First-principles data

Formula  Case  Theory  Remark  O K-edge absorption cross section at the 1st of 5 peaks [Mb]  Cross section at the 2nd of 5 maxima in the O K-edge NEXAFS [Mb]  σ_peak (O K-edge XAS, peak 3 of 5) [Mb]  O K-edge XAS intensity at the top of peak 4 of 5 (as a cross section) [Mb]  O K-edge XAS intensity at the top of peak 5 of 5 (as a cross section) [Mb]
amorphous-phase InGaZnO4  O atom (neighbours Zn at 1.97 Å (which has 4 O), Ga at 2.01 Å (6 O), In at 2.11 Å (5 O), In at 2.54 Å (5 O)), undefected host, quenched structure no. 5, broadening width 1 eV, energies corrected to reproduce the experimental peak in ZnO  r2SCAN with a full core hole  not checked against measurements; a learned potential made the glass  0.82  1.00  0.75  0.41  0.33